Computed values

orthorhombic Ti2WAl5 in Pmm2, #25 by DFT-PBEsol => θ_D from elastic constants 486.6 K